Crystal	Space group	Functional	Remark	Result
Hf2Zr2Ti	Cmcm, #63	DFT-r2SCAN	-	bulk modulus K 99 GPa
Im-3m Na(110) on I4/mmm Ba2ZrS4(001)	-	r²SCAN+rVV10	-	minimum interfacial distance 2.82 angstrom; interface dipole potential step ΔV 0.209 eV
Pnma PrScO3(100) on Fm-3m Rb2O(110), fit 2	-	r²SCAN+rVV10	-	ideal work of separation 1.08 J/m²; minimum interfacial distance 2.18 angstrom; interface dipole potential step ΔV 2.08 eV
Mn3Fe3Ga2	Pmmm	DFT-r2SCAN	-	atomic volume 13 Å^3/atom
P-3m1 CaMg2Sb2(0001) on Fd-3m Si(100)	-	r²SCAN+rVV10	-	ideal work of separation 1.19 J/m²; minimum interfacial distance 2.63 angstrom; interface dipole potential step ΔV -1.60 eV
Pm-3n V3Ge(100) on I4/mmm Ca4Bi2O(001)	-	r²SCAN+rVV10 with HSE06 band edges	this method failed a lab check: a barrier's change between two metals on one substrate	Schottky barrier to the conduction band 0.709 eV; Schottky barrier to the valence band 0.214 eV
HfB12(110)/Si2N2O(110)	-	r²SCAN+rVV10 with HSE06 band edges	this method failed a lab check: a barrier's change between two metals on one substrate	Schottky barrier to the conduction band 3.56 eV; Schottky barrier to the valence band 3.09 eV
ThNi2(0001)/BeS(111)B stack	-	r²SCAN+rVV10	-	minimum interfacial distance 2.29 angstrom; interface dipole potential step ΔV -0.162 eV
VNi3(001)/cubic LaAlO3(100) stack, coincidence cell 2	-	r²SCAN+rVV10	-	minimum interfacial distance 1.92 angstrom; interface dipole potential step ΔV 2.54 eV
MgGeP2(001)/SrBi2Ta2O9(100) stack	-	r²SCAN+rVV10 with HSE06 band edges	-	VBO (MgGeP2 − SrBi2Ta2O9) 2.14 eV; CBO (MgGeP2 − SrBi2Ta2O9) 0.494 eV
RuSb2(010)/AlInAs2(100) [zincblende (110)] stack	-	r²SCAN+rVV10 with HSE06 band edges	-	VBO (RuSb2 − AlInAs2) -0.0849 eV; CBO (RuSb2 − AlInAs2) -0.961 eV
P63/mmc Nb2GaC(0001) on P63/mmc Zn(0001)	-	r²SCAN+rVV10	-	ideal work of separation 3.46 J/m²; minimum interfacial distance 2.64 angstrom; contact potential difference V_CPD 0.671 eV
Mo2N(001)/Ba3V2O8(0001)	-	r²SCAN+rVV10 with HSE06 band edges	this method failed a lab check: a barrier's change between two metals on one substrate	Schottky barrier to the conduction band 0.448 eV; Schottky barrier to the valence band 4.89 eV
RbSmO2(10-14)/CuGaSe2(110) stack	-	r²SCAN+rVV10	-	ideal work of separation 0.660 J/m²; minimum interfacial distance 1.81 angstrom; interface dipole potential step ΔV -2.02 eV
BaMgO2	P3121	DFT-r2SCAN	-	shear modulus of elasticity 43 GPa; Young's modulus E 110 GPa
Ag(100)/Bi4Si3O12(100), coincidence cell 4	-	r²SCAN+rVV10 with HSE06 band edges	this method failed a lab check: a barrier's change between two metals on one substrate	Schottky barrier to the conduction band 1.82 eV; Schottky barrier to the valence band 3.01 eV
HfTe3(001)/In4Se3(010) stack	-	r²SCAN+rVV10	this method failed a lab check: work of separation	ideal work of separation 0.215 J/m²
La4Ti3O12(10-14)/SrTiO3(100) stack	-	r²SCAN+rVV10	-	ideal work of separation 1.60 J/m²; minimum interfacial distance 1.86 angstrom; interface dipole potential step ΔV -1.21 eV
GaSb/Zn0.9375Cd0.0625Te on GaSb(110)	-	HSE06 + SOC	this method failed a lab check: barrier for electrons	CBO (Zn0.9375Cd0.0625Te − GaSb) 0.543 eV
MgS(100)/CaTiO3(001) stack	-	r²SCAN+rVV10	-	ideal work of separation 0.885 J/m²; minimum interfacial distance 2.04 angstrom; interface dipole potential step ΔV 0.775 eV
ZrH2(101)/Si3Ge(110) [diamond structure (100)] stack, coincidence cell 2	-	r²SCAN+rVV10	-	minimum interfacial distance 2.36 angstrom
KBiS2(10-14)/NaI(110) stack	-	r²SCAN+rVV10	-	ideal work of separation 0.272 J/m²; minimum interfacial distance 2.87 angstrom; interface dipole potential step ΔV -0.734 eV
Cu3NbSe4(110)/Mg2Sn(110) stack	-	r²SCAN+rVV10	-	ideal work of separation 0.803 J/m²; minimum interfacial distance 2.49 angstrom; interface dipole potential step ΔV -0.0690 eV
Im-3m Na(110) on P63/mmc Hf2S(10-10), fit 4	-	r²SCAN+rVV10	-	ideal work of separation 1.05 J/m²; minimum interfacial distance 2.76 angstrom; contact potential difference V_CPD -1.30 eV
Pm-3m HfRu(110) on Ibam Ba2ZnAs2(010)	-	r²SCAN+rVV10	this method failed a lab check: work of separation	ideal work of separation 1.41 J/m²
MgCl2 on MoSeTe	-	r²SCAN+rVV10	-	binding energy per unit area 11.6 meV Å⁻²; van der Waals gap 3.70 angstrom; potential step due to the interface dipole -0.120 eV
Hf5O2	C2/c, #15	DFT-r2SCAN	-	formation enthalpy -1.6 eV/atom
PrN(100)/cubic CdSe(110) stack	-	r²SCAN+rVV10	-	ideal work of separation 0.660 J/m²; minimum interfacial distance 2.28 angstrom; interface dipole potential step ΔV -1.87 eV
cubic NbN(100)/hexagonal BN(0001), coincidence cell 2	-	r²SCAN+rVV10 with HSE06 band edges	this method failed a lab check: a barrier's change between two metals on one substrate	Schottky barrier to the conduction band 1.44 eV; Schottky barrier to the valence band 4.08 eV
MoTeSe/W0.25Mo0.75Te2 bilayer	-	r²SCAN+rVV10 with HSE06 band edges	this method failed a lab check: barrier for holes	VBO (W0.25Mo0.75Te2 − MoTeSe) 0.694 eV
CuGaTe2(110)/RbN3(112) stack	-	r²SCAN+rVV10 with HSE06 band edges	-	VBO (CuGaTe2 − RbN3) 2.76 eV; CBO (CuGaTe2 − RbN3) -1.60 eV
film of Hf0.6La0.4O1.54N0.17 on GaN	-	r²SCAN with hybrid band edges	a learned potential made the glass	valence-band offset ΔEv (barrier for holes) 0.0330 eV